{"compound": "tetragonal Ag₅MgSr", "space_group": "I-4m2, No. 119", "system": "neutral Srᵢ, 28-atom simulation cell, with respect to the elemental phases", "method": "HSE", "remark": "doubtful: it includes the strain energy of another functional's geometry", "E_f [eV]": 4.4}
{"compound": "orthorhombic Sn₂GeSi₉", "space_group": "Pmm2, No. 25", "method": "HSE", "computed widest gap in the density of states around EF [eV]": 0.499, "computed ε(lowest unoccupied) − ε(highest occupied) [eV]": 0.499}
{"compound": "La2YLuO6", "space_group": "P21/c", "system": "Sr substituting for La, 1 in 8", "method": "GGA-PBEsol", "remark": "doubtful", "net spin magnetization integrated over the cell [μB]": 0.862, "highest spin moment of any atom [μB]": 0.057}
{"compound": "tetragonal GaAu₂La₂", "space_group": "P4/mbm, No. 127", "method": "PET-MAD-S 1.6 (machine-learned potential)", "second-order elastic constant C44 [GPa]": 28.00, "Poisson's ratio from the Hill-averaged bulk and shear moduli": 0.388, "longitudinal sound speed in the polycrystalline material [km/s]": 3.062, "transverse sound velocity vt of the polycrystalline aggregate [km/s]": 1.310, "elastic Debye temperature θD [K]": 149.2}